Calculations on Rb2LaOsO6 (1 1 0) (Fm-3m, No. 225) (d_slab = 9.0 Å) with HSE12s yield a computed band gap of 0.0 eV.

Calculations on L12 Mn3Sb (Pm-3m, No. 221) with r2SCAN+rVV10 yield a computed band gap of 0.0 eV.

Calculations on AgTlO2 (11-20) (R-3m, No. 166) (d_slab = 5.1 Å) with r2SCAN+D4 yield a computed band gap of 0.6 eV.

Calculations on CeYAg4In2 (P4/mmm, No. 123) with DFT-PBEsol yield a computed band gap of 0.0 eV.